Computed values

At the rev-vdW-DF2//r2SCAN+rVV10 level, a neutral C atom on N's site in adsorbate-free GaN(10$\bar{1}$0) (1.32 nm² cell) (remark: r2SCAN+rVV10 missed its lab check) shows an E(top layer) − E(layer 6) of -0.55 eV, a segregation energy from the sixth atomic layer to the second atomic layer, negative if favourable of -0.57 eV, an E$_{seg}$ (layer 6 → layer 3), negative if favorable of -0.28 eV and a layer-6-to-layer-4 segregation energy, negative values favour segregation of -0.14 eV.
According to r2SCAN+rVV10, a neutral B atom on Ge's site in hydrogen-passivated germanium (110) surface (1.36 nm² cell) (remark: this method missed its lab check) has an E(top layer) − E(layer 6) of -0.42 eV, a segregation energy from the sixth atomic layer to the second atomic layer, negative if favourable of -0.05 eV, an E$_{seg}$ (layer 6 → layer 3), negative if favorable of 0.00 eV, a layer-6-to-layer-4 segregation energy, negative values favour segregation of -0.01 eV and a segregation energy from the sixth atomic layer to the top atomic layer, with that site's H gone to the gas as ½ H2 (negative if favourable) of 0.32 eV.
According to HSE06-D3(BJ)//r2SCAN+rVV10, a neutral Mg atom on In's site in clean InP(001)-2×4 with mixed dimers (2.77 nm² cell) (remark: r2SCAN+rVV10 missed its lab check) has an E(top layer) − E(layer 6) of 0.26 eV, a segregation energy from the sixth atomic layer to the second atomic layer (a fourfold site next to one cation) (negative if favourable) of -0.09 eV, a segregation energy from the sixth atomic layer to the second atomic layer (a fourfold site next to two cations) (negative if favourable) of 0.03 eV, a segregation energy from the sixth atomic layer to the second atomic layer (a threefold site next to one cation) (negative if favourable) of -0.17 eV and a layer-6-to-layer-4 segregation energy, negative values favour segregation of -0.26 eV.
At the HSE06-D3(BJ)//r2SCAN+rVV10 level, a neutral Si atom on Ge's site in hydrogen-passivated germanium (110) surface (1.36 nm² cell) (remark: r2SCAN+rVV10 missed its lab check) shows an E(top layer) − E(layer 6) of -0.15 eV, a segregation energy from the sixth atomic layer to the second atomic layer, negative if favourable of -0.02 eV, an E$_{seg}$ (layer 6 → layer 3), negative if favorable of 0.00 eV and a layer-6-to-layer-4 segregation energy, negative values favour segregation of 0.00 eV.
At the RPBE//r2SCAN+rVV10 level, a neutral Al atom on In's site in clean InP(001)-(2×4) with surface heterodimers (2.77 nm² cell) (remark: r2SCAN+rVV10 missed its lab check) shows an E(top layer) − E(layer 6) of 0.99 eV, a segregation energy from the sixth atomic layer to the second atomic layer (a fourfold site next to one cation) (negative if favourable) of 0.29 eV, a segregation energy from the sixth atomic layer to the second atomic layer (a fourfold site next to two cations) (negative if favourable) of 0.64 eV, a segregation energy from the sixth atomic layer to the second atomic layer (a threefold site next to one cation) (negative if favourable) of 0.66 eV and a layer-6-to-layer-4 segregation energy, negative values favour segregation of -0.05 eV.
According to r2SCAN+rVV10, a neutral C atom on Si's site in H-covered Si(110) (1.25 nm² cell) (remark: this method missed its lab check) has an E(top layer) − E(layer 6) of -1.28 eV, a segregation energy from the sixth atomic layer to the second atomic layer, negative if favourable of -0.47 eV, an E$_{seg}$ (layer 6 → layer 3), negative if favorable of -0.11 eV and a layer-6-to-layer-4 segregation energy, negative values favour segregation of -0.04 eV.
According to rev-vdW-DF2//r2SCAN+rVV10, a neutral Ca atom on Ga's site in adsorbate-free GaN(10$\bar{1}$0) (1.32 nm² cell) (remark: r2SCAN+rVV10 missed its lab check; includes a rearrangement of the surface) has an E(top layer) − E(layer 6) of -2.48 eV.
At the ωB97M-V//r2SCAN+rVV10 level, a neutral Sn atom on Ge's site in hydrogen-passivated germanium (110) surface (1.36 nm² cell) (remark: r2SCAN+rVV10 missed its lab check) shows an E(top layer) − E(layer 6) of 0.05 eV, a segregation energy from the sixth atomic layer to the second atomic layer, negative if favourable of -0.05 eV, an E$_{seg}$ (layer 6 → layer 3), negative if favorable of -0.01 eV and a layer-6-to-layer-4 segregation energy, negative values favour segregation of -0.01 eV.